Crystal	Symmetry	Case	Theory	Remark	Average strain perpendicular to the loading direction [%]
FeCo4Mn	P6/mmm	-1.2% strain applied along the [0001] axis	GGA-PBEsol	doubtful	0.131
AlSCl	P3m1	+1% uniaxial strain along [1-100]	HSE06+D3	-	-0.249
HgHfCl6	R-3	+3% strain applied along the [0001] axis	r2SCAN meta-GGA	-	-0.979
Ta2W2MoN5	P3m1	+0.8% strain applied along the [0001] axis	GGA-PBEsol	-	-0.227
Mg2HgZn5Se8	P3m1	+3% strain applied along the [11-20] axis	HSE06 hybrid DFT	-	-0.927
LiSrCuF6	P312	+0.75% strain applied along the [1-100] axis	HSE06 hybrid DFT	-	-0.248
Sr2Ca2Bi2S	I4/mmm	-1.5% uniaxial strain along [001]	HSE06 hybrid DFT	-	0.215
Cs2HgGeSe4	I-42m	-3.6% strain applied along the [110] axis	r2SCAN meta-GGA	-	1.270
CaMg2Sb2	P-3m1	+1.5% strain applied along the [11-20] axis	r2SCAN meta-GGA	-	-0.365
In3AlP2As2	P3m1	-1.5% uniaxial strain along [1-100]	HSE06 hybrid DFT	-	0.395
CuPS3	P42/mnm	+2.4% strain applied along the [001] axis	r2SCAN meta-GGA	-	-1.270
Gd3ZrO	P-4m2	-1.5% strain applied along the [001] axis	GGA-PBEsol	-	0.517